Simulation summary

Formula & Symmetry & System & Method & Remark & E$_{form}$ [eV per atom] & experimental value \\
\hline
CoSe & R-3m & - & r2SCAN & doubtful: it includes the strain energy of another functional's geometry & -0.14 & CoSe (P63/mmc): formation enthalpy -14.6 kcal/mol (298 K) \\
Ag3CuIn & Pnma & - & HSE06 & doubtful: it includes the strain energy of another functional's geometry & -0.02 & - \\
Sc$_6$RuTeSe & P$\bar{6}$, #174 & - & r2SCAN+rVV10 & doubtful: it includes the strain energy of another functional's geometry & -0.88 & - \\
CaCu$_2$SiSe$_4$ & I222, #23 & - & PET-OMat-S+D3(BJ) (machine-learned potential) & - & -0.65 & - \\
Sc$_2$Pt$_{11}$AuIn$_2$ & I4/mmm, #139 & - & vdW-DF2 & - & -0.65 & - \\
In$_2$TeSe & P$\bar{3}$m1, #164 & 2D sheet, 1 monolayer & MACE-MPA-0+D3(BJ) (machine-learned potential) & - & -0.30 & - \\
PbSnS2 & Pmmn & - & HSE06 & doubtful: it includes the strain energy of another functional's geometry & -0.43 & - \\
Cr$_3$C & Pnma, #62 & - & PBEsol & - & -0.16 & - \\
FeNiSe$_4$ & C2/m, #12 & 2D sheet, 1 monolayer & HSE06 & doubtful: it includes the strain energy of another functional's geometry & -0.24 & - \\
ZnCd$_3$Hg$_2$S$_6$ & P1, #1 & - & LDA & doubtful: it includes the strain energy of another functional's geometry & -0.56 & - \\
Sn$_6$Te$_3$Se$_2$ & C2/m, #12 & - & PBEsol & - & -0.22 & - \\
InGaTe$_3$ & P2$_1$/c, #14 & - & PET-OMAD-S (machine-learned potential) & - & -0.25 & - \\
Sn$_3$SiO$_8$ & P$\bar{4}$m2, #115 & - & r2SCAN & - & -1.74 & - \\
ScCuSe$_2$ & P2/m, #10 & - & HSE06 & doubtful: it includes the strain energy of another functional's geometry & -1.32 & - \\
CaAu$_2$Zn$_2$Ga$_2$ & R$\bar{3}$m, #166 & - & PET-OMat-S (machine-learned potential) & - & -0.38 & - \\
Mg$_4$MoW$_3$N$_8$ & Imm2, #44 & - & OFR2 & doubtful: it includes the strain energy of another functional's geometry & -1.12 & - \\
V$_2$CdBr$_6$ & C2/m, #12 & - & LDA & not the ground state; doubtful: it includes the strain energy of another functional's geometry & -0.99 & - \\
Ti$_5$Nb & Amm2, #38 & - & MS0 & doubtful: it includes the strain energy of another functional's geometry & 0.07 & - \\
Hf$_2$MoO$_6$ & C2/m, #12 & - & r2SCAN & - & -3.21 & - \\
Fr3KBr4 & Cmmm & - & PET-MAD-S 1.6+D3(BJ) (machine-learned potential) & doubtful: it relaxed to a cell whose proportions differ from the given one's by over 8% & -2.03 & - \\
Ca$_6$ZnAl & I4/mmm, #139 & - & r2SCAN & - & -0.12 & - \\
V$_4$ZnAlC$_2$ & P$\bar{6}$m2, #187 & - & PBEsol & - & -0.50 & - \\
Ca$_6$SnSiO$_2$ & Fm$\bar{3}$m, #225 & - & r2SCAN & - & -1.72 & - \\
IrCoNi$_2$Al$_4$ & I4mm, #107 & - & BEEF-vdW & doubtful: it includes the strain energy of another functional's geometry & -0.69 & - \\